DFT results

[PET-OMat-S (machine-learned potential)] ordered In0.2Ga0.6Al0.2P [R3m, #160]: compression modulus = 72 GPa
[HSE06@PBE] cubic SrF2 [Fm-3m, #225]: calculated largest spacing between adjacent energy levels near the Fermi level = 9.032 eV, calculated energy gap between occupied and unoccupied states = 9.032 eV
[PBEsol] FeTi2S4(001) slab [C2/m, #12], 5.1 Å thick film: D(E) averaged from about 0.2 eV below to about 0.2 eV above EF = 0.704 states/eV per atom
[HSE06] HfSSe, neutral V_Hf defect in a sheet, supercell of 36 atoms: IP = 6.5 eV
[PBEsol] scotlandite (PbSO3), (010) surface, 8.0 Å thick film: CBM depth below vacuum = 3.5 eV
[PBEsol] RuNiSi2 [P4/mmm, #123], Ir_Ru defect, site fraction 1/8: lattice parameter a = 2.909 angstrom, c-axis lattice parameter = 5.536 angstrom, mean distance between the dopant and its 14 nearest neighbours = 2.685 angstrom, volume change per atom = 0.386 %
[LDA] FeB-type TiSi(001) slab, 9.9 Å thick film: average nearest-neighbor distance = 2.429 angstrom, vertical distance between the film's topmost and bottommost nuclei = 9.039 angstrom, minimum nearest-neighbour distance = 2.350 angstrom
[PBEsol] In3Sb3Se2STe6, nanosheet (remark: doubtful): CBM depth below vacuum = 5.0 eV